Calculated properties

[HSE06] As2 Sc5 Se2 [#64], Y on the Sc site (Y_{Sc}) (next to 4 As and 2 Se), 1 in 20: energy of substitution = 0.44 eV
[SevenNet-l3i5 (machine-learned potential)] Sc2Hf2N3 (scandium hafnium nitride) [#2], neutral Hf vacancy (V_{Hf}), 28-atom cell, from the pure elements: energy of formation = 2.80 eV